{"formula": "Hg2Sn2Bi3As", "sg": "C2", "xc": "rSCAN", "remark": "doubtful: it includes the strain energy of another functional's geometry", "formation energy referenced to the I4̄2d phases of HgSnAs₂ and HgSnBi₂ [meV atom⁻¹]": 2.885}
{"formula": "Hg₂Sn₂BiAs₃", "sg": "C2", "xc": "rSCAN", "remark": "doubtful: it includes the strain energy of another functional's geometry", "formation energy referenced to the I4̄2d phases of HgSnAs₂ and HgSnBi₂ [meV atom⁻¹]": 19.35}